DFT results

Crystal & Symmetry & Case & Theory & Remark & Result \\
\hline
ordered Ge$_{0.875}$Si$_{0.125}$ & #12 & (001) slab, slab thickness 8.0 Å, H-passivated & GGA-PBEsol & - & calculated smallest direct gap 1.114 eV \\
AsBr2RbSn2 & P-6m2, No. 187 & Te-on-Br substitution (Te_Br), on 1 of 8 sublattice sites & r²SCAN & doubtful: the moment doesn't fit the electron count, so bands are partly filled on this k-mesh & net spin moment of the cell 0.769 μB; largest spin moment on one atom 0.079 μB \\
Fe$_2$Ni$_3$ & #12 & - & MACE-MPA-0 (machine-learned potential) & - & volume 11 Å³ per atom \\
GeSiO4 & Cc & (010) surface, 13.3 Å film & GGA-PBE & - & calculated band gap 2.7 eV \\
β-trisilicon tetranitride & #176 & neutral Si vacancy defect (Vac$_\text{Si}$), 42-atom simulation cell, Si-rich chemical potentials & r²SCAN & - & defect formation energy 12.2 eV \\
In3Al3P3Sb2As & P31m & - & PET-OMat-S (machine-learned potential) & - & shear modulus (Hill average) 27.21 GPa; Young's modulus (Hill average) 69.78 GPa; highest zone-centre vibration of the computed cell 335.5 cm⁻¹; energy of mixing from InAlPAs and InAlPSb in the P3m1 structure 1.865 meV/atom \\
ordered RbBSe$_{1.25}$S$_{1.75}$ & #1 & - & LDA & - & energy of mixing from RbBSe3 and RbBS3 in the P21/c structure -7.999 meV/atom \\
CuAl$_7$ & #166 & (11$\bar{2}$0) slab, thickness t = 4.3 Å & PET-OMAD-S (machine-learned potential) & - & surface energy 1.2 J/m² \\
Sn$_2$SiGe$_3$ & #156 & - & PBE+D3 & doubtful: it includes the strain energy of another functional's geometry & energy of formation 0.1 eV per atom \\
osbornite (titanium(III) nitride) & - & Bi on the Ti site (Bi$_\text{Ti}$), 1-in-16 replacement & LDA & - & density of states within about 0.4 eV of the Fermi level 0.383 states/eV per atom \\
HfTiN2 & P4/mmm & neutral Ti vacancy, 32-atom cell & GGA-PBEsol & - & density of states within about 0.4 eV of the Fermi level 0.397 states/eV per atom \\
Co (cobalt metal) & #227 & (001) slab, thickness t = 6.0 Å & GGA-PBE & - & spin polarisation near the Fermi level -72.34 %; largest spin moment on one atom 1.896 μB \\
α-Ga$_4$GeO$_8$ & #12 & neutral O vacancy defect (Vac$_\text{O}$) (next to 2 Ga and 1 Ge), vs. pure elements, 26 atoms/cell & PBEsol+D3(BJ) & doubtful: it includes the strain energy of another functional's geometry & defect formation energy 4.8 eV \\
Cu$_2$WS$_2$Se$_2$ & #42 & 2D sheet, 1 ML & rev-vdW-DF2 & doubtful: differences from other cells or methods may come from unequal k-meshes, smearings or other settings & mean electron mass 1.17 electron masses \\
ordered Sc$_{0.5}$In$_{0.5}$N & - & thin film exposing the (11$\bar{2}$0) face, thickness ≈ 7 Å, Ga substituted for the outermost Sc & GGA-PBE & - & electron affinity 4.3 eV \\
rokühnite (H$_4$FeO$_2$Cl$_2$) & - & - & PBEsol+U & doubtful: it relaxed to a cell whose proportions differ from the given one's by over 8% & largest spin moment on one atom 3.704 μB \\
Ga$_7$As$_3$Sb$_4$ & #1 & neutral interstitial F atom (F$_\text{i}$), vs. pure elements, 28 atoms/cell & PET-MAD-S 1.6+D3(BJ) (machine-learned potential) & - & defect formation energy -2.4 eV \\
Fe$_2$Ni & #139 & Cr on the Fe site (Cr$_\text{Fe}$), -2% equibiaxial strain parallel to (001), Cr doping level 10% & GGA-PBE & doubtful & lattice constant a 2.439 Å; lattice constant c 11.30 Å; mean distance from the doped site to its 12 nearest neighbours 2.517 Å; change in volume per atom 0.019 % \\
TaC (tantalum(IV) carbide) & - & thin film exposing the (11$\bar{2}$0) face, thickness ≈ 8 Å, Nb substituted for the outermost Ta & PW91 & - & work function 3.8 eV \\
ordered Sn$_{0.5}$Ge$_{0.5}$O$_2$ & #113 & (100) slab, thickness t = 9.2 Å & GGA-PBEsol & - & calculated band gap 1.6 eV \\
ordered Ge$_{0.1}$Si$_{0.9}$ & #82 & P on the Si site (P$_\text{Si}$) (site 1 of 3), 1-in-27 replacement & SCAN & doubtful: it includes the strain energy of another functional's geometry & substitution energy 0.3 eV \\
PtNi$_3$Al$_4$ & #123 & (110) slab, thickness t = 6.1 Å & LDA & - & work function 4.8 eV \\
TaWMoN$_3$ & #31 & - & GGA-PBEsol & - & density of states within about 0.4 eV of the Fermi level 0.445 states/eV per atom \\
BGaAlSb$_3$ & #156 & (11$\bar{2}$0) slab, thickness t = 8.3 Å & GGA-PBEsol & - & mean distance to the nearest neighbour 2.450 Å; distance between the film's outermost nuclei 7.279 Å; shortest distance between two atoms 2.247 Å \\
ordered AlP$_{0.25}$As$_{0.75}$ & #38 & - & SevenNet-l3i5 (machine-learned potential) & - & transverse speed of sound in a polycrystal 3.141 km/s; elastic Debye temperature 368.9 K \\
Rh$_3$Si$_2$ & #164 & neutral Rh vacancy defect (Vac$_\text{Rh}$) (11-fold site), -1% biaxial strain in the (0001) plane, 30-atom supercell & GGA-PBEsol & - & density of states within about 0.4 eV of the Fermi level 0.268 states/eV per atom \\
YSc$_3$Al$_2$N$_6$ & #156 & neutral N vacancy defect (Vac$_\text{N}$) (site 5 of 6), vs. pure elements, 48 atoms/cell & GGA-PBE & - & defect formation energy 3.5 eV \\
CdZn$_2$O$_3$ & #156 & - & GGA-PBE & - & energy of formation -1.2 eV per atom \\
zirconium sulfocarbide MAX phase & - & (11$\bar{2}$0) slab, thickness t = 8.5 Å & PET-OMat-S (machine-learned potential) & - & surface energy 2.1 J/m² \\
monoclinic caustic soda & #11 & (010) slab, thickness t = 8.4 Å & LDA & doubtful: it includes the strain energy of another functional's geometry & surface energy 0.5 J/m² \\
PtPdSi2 & Pmc21 & - & GGA-PBE & - & lowest optical phonon at the zone centre (negative if imaginary) 46.89 cm⁻¹ \\
NiAl7 & C2/m & neutral C interstitial, 32-atom cell & r²SCAN & - & density of states within about 0.4 eV of the Fermi level 0.325 states/eV per atom \\